crystal, functional, distance to the nearest Ru atom (at the easiest hop's saddle) [Å], height above the clean surface's outermost atom (at the easiest hop's saddle) [Å], Bader charge (at the easiest hop's saddle) [e], magnitude of its Hirshfeld spin moment (at the easiest hop's saddle) [μB]
a single Ga adatom on Ru(10-10), PBEsol, 2.39, 1.57, 0.24, 0.00